First-principles data

At the HSE06 level, W_Hf in HfO2 [Pca2_1] (charge -1, spin 3/2, about C1 symmetry, nucleus: W with 6 O at 2.07 to 2.23 Å, part of the defect and with the most spin) (remark: transition-metal guests' couplings missed their lab check; much of the isotropic part may be the PAW potential's error; the PAW potential made test molecules' isotropic parts too large; the electron may be partly the host's own; the orbital term is left out, and may be large; the isotropic part lacks core polarization; in a test radical the isotropic part was over 25% off the all-electron value) shows a ¹⁸³W hyperfine tensor principal value of smallest magnitude of -149 MHz, a principal ¹⁸³W hyperfine coupling constant (second largest in magnitude) of -153 MHz and a largest-magnitude principal value of the ¹⁸³W hyperfine tensor of -160 MHz.